First-principles data

* AuGa (Pnma), Si substituting for Ga, 25% Si: revTPSS (remark: doubtful: the k-mesh, or the interpolation on it, may be too coarse) density of states within about 0.4 eV of the Fermi energy 0.302 states/eV per atom
* Si2GeSn (P3m1): PBE density of states within about 0.4 eV of the Fermi energy 0.116 states/eV per atom
* YSc6N7 (R-3m): r²SCAN density of states within about 0.4 eV of the Fermi energy 0.017 states/eV per atom
* iron monoselenide (FeSe) (P6_3/mmc): PBEsol density of states within about 0.4 eV of the Fermi energy 1.047 states/eV per atom, electron spin polarization in an energy window around EF -30.89 %, maximum local spin moment 1.752 Bohr magnetons
* W2MoGeSi5 (P1), Al replacing Ge (AlGe), substitution level 1/4: PBE density of states within about 0.4 eV of the Fermi energy 0.164 states/eV per atom
* C15 TaV2, Hf replacing Ta (Hf_Ta), substitution level 1/8: PBEsol (remark: doubtful) density of states within about 0.4 eV of the Fermi energy 1.108 states/eV per atom
* Pb2GeSi5 (Cmm2): r²SCAN density of states within about 0.4 eV of the Fermi energy 0.064 states/eV per atom
* ZrMoS3Te (P3m1), Ta replacing Zr (TaZr), substitution level 1/4: PBE density of states within about 0.4 eV of the Fermi energy 0.477 states/eV per atom